Computed values

HfInS₄Cl (space group Pmmn) by hybrid DFT (HSE06) => computed band gap 2.01 eV
CuCsF₄ (space group C2/c) by hybrid DFT (HSE06) => computed band gap 3.28 eV